Calculations on Mo2CH (P-3m1) with r2SCAN yield a net magnetic moment of 0.0 μB per atom.